First-principles data

Crystal & Theory & Distance to the closest Pt atom at the energetically most favorable site [angstrom] & Adatom height at the lowest-energy site, relative to the outermost atom of the clean surface [angstrom] & Bader charge at the lowest-energy site [e] & Absolute Hirshfeld spin moment of the adatom at its most stable site [μ_B] \\
\hline
oxygen adatom on platinum (100) & r2SCAN+rVV10 & 1.92 & 1.35 & -0.69 & 0.23 \\